{"compound": "Ir/Cu(111) (single adatom, B step, triangular microfacet)", "method": "transition-state theory on PBEsol with r²SCAN+rVV10's prefactor", "remark": "the same calculation in r2SCAN+rVV10 missed its lab check on barriers; the adatom is metastable, as it's lower once it enters or rearranges the surface", "hopping rate per path for step descent at 25 °C [s⁻¹]": 2.1e-07, "hopping rate per path for step descent at 100 °C [s⁻¹]": 0.0014, "hopping rate per path for step descent at 250 °C [s⁻¹]": 30, "hopping rate per path for step descent at 400 °C [s⁻¹]": 7700}